Calculated properties

compound	case	method	remark	ΔE$_{ads}$ for the molecularly adsorbed state (negative = stable) [eV]
amorphous SiO$_{2}$ surface with an OH density of 4.1 nm⁻²	tetrakis(dimethylamido)zirconium adsorbed on a full inhibitor layer of acetic acid (bound by AcOH + OH* → C2H3O2* + H2O; 3.4 per nm²), lateral cell area: 1.45 nm²	optB88-vdW//r2SCAN+rVV10	not checked against measurements; one patch of a glass that a learned potential made; the slab has a lower form	-1.29